1. gas-phase dissociation Si(nPr)F2 → Si(nPr)F + F: ωB97M-V//ωB97X-D3(BJ) (remark: not checked against measurements) D_0 5.03 eV
2. gas-phase dissociation MgCp → Mg + Cp: r2SCAN-D4//ωB97X-D3(BJ) (remark: not checked against measurements) D_0 2.13 eV
3. AlH(PH3) → AlH + PH3 (gas phase): CCSD(T)//ωB97X-D3(BJ) (remark: not checked against measurements) D_0 0.21 eV
4. gas-phase dissociation Hf(OMe)4(AsH3) → Hf(OMe)3(AsH3) + OCH3: PBE0-D3(BJ)//ωB97X-D3(BJ) (remark: not checked against measurements) D_0 4.79 eV
5. ZrF(OH) → ZrF + OH (gas phase): CCSD(T)//ωB97X-D3(BJ) (remark: not checked against measurements; a ground state's spin is unsure) D_0 5.39 eV
6. cleavage of the Ga(NH2)–F bond in gas-phase GaF(NH2): B2GP-PLYP-D3(BJ)//ωB97X-D3(BJ) (remark: not checked against measurements) D_0 3.51 eV
7. cleavage of the CHCl2–I bond in gas-phase CHCl2I: r2SCAN-D4//ωB97X-D3(BJ) (remark: not checked against measurements) D_0 1.68 eV
8. C2H5I → CH2I + CH3 (gas phase), parent molecule: iodoethane: r2SCAN-D4//ωB97X-D3(BJ) (remark: not checked against measurements) D_0 3.44 eV
9. gas-phase dissociation PhNHMe → Ph + NHMe, parent molecule: N-methylaniline: PBE0-D3(BJ)//ωB97X-D3(BJ) (remark: not checked against measurements) D_0 4.21 eV
10. cleavage of the GaO–F bond in gas-phase GaOF: ωB97M-V//ωB97X-D3(BJ) (remark: not checked against measurements) D_0 4.57 eV
11. MnBr(CO)4 → MnBr(CO)3 + CO (gas phase): B2GP-PLYP-D3(BJ)//ωB97X-D3(BJ) (remark: not checked against measurements) D_0 1.28 eV
12. gas-phase dissociation SnMe2(NH2)2 → SnMe2(NH2) + NH2: ωB97M-V//ωB97X-D3(BJ) (remark: not checked against measurements) D_0 3.22 eV
13. cleavage of the NbOF–F bond in gas-phase NbOF2: ωB97M-V//ωB97X-D3(BJ) (remark: not checked against measurements) D_0 6.36 eV
14. gas-phase dissociation BCl2(NHMe) → BCl2 + NHMe: PBE0-D3(BJ)//ωB97X-D3(BJ) (remark: not checked against measurements) D_0 5.45 eV
15. gas-phase dissociation RhCp(CO)2 → RhCp(CO) + CO: B2GP-PLYP-D3(BJ)//ωB97X-D3(BJ) (remark: not checked against measurements; a ground state's spin is unsure) D_0 2.53 eV
16. gas-phase dissociation ZrMe3 → ZrMe2 + CH3: CCSD(T)//ωB97X-D3(BJ) (remark: not checked against measurements; a ground state's spin is unsure) D_0 3.22 eV
17. gas-phase dissociation MoCp(CO)3 → MoCp(CO)2 + CO: B2GP-PLYP-D3(BJ)//ωB97X-D3(BJ) (remark: not checked against measurements) D_0 2.20 eV
18. Ni(NH2)2 → Ni(NH2) + NH2 (gas phase): B2GP-PLYP-D3(BJ)//ωB97X-D3(BJ) (remark: not checked against measurements; spin-contaminated; an electronic state is unsure) D_0 3.80 eV
19. (InF3)2(g) → 2 InF3(g): B2GP-PLYP-D3(BJ)//ωB97X-D3(BJ) (remark: not checked against measurements) D_0 2.15 eV
20. cleavage of the Ru(O)H2–O bond in gas-phase RuO2H2: PBE0-D3(BJ)//ωB97X-D3(BJ) (remark: not checked against measurements) D_0 5.13 eV
21. gas-phase dissociation SiMe3(NEtMe) → SiMe2(NEtMe) + CH3: r2SCAN-D4//ωB97X-D3(BJ) (remark: not checked against measurements) D_0 3.52 eV
22. gas-phase dissociation Ga(NMe2) → Ga + NMe2: B2GP-PLYP-D3(BJ)//ωB97X-D3(BJ) (remark: not checked against measurements) D_0 3.20 eV
23. Ca–Br bond in gas-phase CaBr: CCSD(T)//ωB97X-D3(BJ) (remark: not checked against measurements) D_0 3.47 eV
24. the gas-phase dissociation TaCl3(OEt) → TaCl2(OEt) + Cl: PBE0-D3(BJ)//ωB97X-D3(BJ) (remark: not checked against measurements) D_0 4.36 eV
25. LaI2(OH) → LaI2 + OH (gas phase): ωB97M-V//ωB97X-D3(BJ) (remark: not checked against measurements) D_0 5.66 eV
26. gas-phase dissociation GeCl2(OiPr) → GeCl(OiPr) + Cl: PBE0-D3(BJ)//ωB97X-D3(BJ) (remark: not checked against measurements) D_0 1.96 eV
27. cleavage of the In(OH)2–F bond in gas-phase InF(OH)2: B2GP-PLYP-D3(BJ)//ωB97X-D3(BJ) (remark: not checked against measurements) D_0 4.54 eV
28. the gas-phase dissociation Te(SiMe3)2 → Te(SiMe3) + SiMe3: PBE0-D3(BJ)//ωB97X-D3(BJ) (remark: not checked against measurements) D_0 2.93 eV
29. cleavage of the SnH–I bond in gas-phase SnHI: CCSD(T)//ωB97X-D3(BJ) (remark: not checked against measurements) D_0 2.62 eV
30. Sn–H bond in gas-phase SnH: ωB97M-V//ωB97X-D3(BJ) (remark: not checked against measurements; an atom's spin-orbit lowering may be too small) D_0 2.55 eV
31. cleavage of the SiFBr–Cl bond in gas-phase SiFClBr: B2GP-PLYP-D3(BJ)//ωB97X-D3(BJ) (remark: not checked against measurements) D_0 2.77 eV
32. SiH2(C2H4) → SiH2 + C2H4 (gas phase): CCSD(T)//ωB97X-D3(BJ) (remark: not checked against measurements) D_0 1.85 eV